Computed values

When AlSb (space group F-43m) (at 3 GPa) is calculated with r2SCAN, the length of lattice vector a is 6.073 Å, the mass per unit volume is 4.411 g cm⁻³, the mean nearest-neighbour (NN) spacing is 2.630 Å, the minimum first-shell distance around Sb is 2.630 Å, the longest Sb bond length in the first coordination shell is 2.630 Å and the relative change in volume ΔV/V_0 is -4.688 %. In experiments on AlSb (F-43m) at ambient pressure, the density is 4.26 g/cm³ (300 K). In experiments on AlSb (cF8, F-43m) at ambient pressure, a = 6.09 Å.
When NbMo3S3Se2Te3 (space group Pm) is calculated with PBE+D3(BJ), the volume is 21 Å³ per atom.